{"formula": "bixbyite In₂O₃", "case": "Oᵢ–Hf_In, charge 0, spin 1/2, on the In site with 6 O at a mean 2.19 Å, about C1 symmetry, nucleus: In with 6 O at 2.13 to 2.27 Å, 3.11 Å from the atom with the most spin", "xc": "DD-PBE0 on HSE06 geometries", "remark": "this charge is never the stable one; the isotropic part lacks core polarization", "isotropic hyperfine coupling constant a_iso for ¹¹⁵In [MHz]": -45.6, "anisotropic ¹¹⁵In hyperfine interaction constant b (A∥ = a + 2b) [MHz]": -1.26}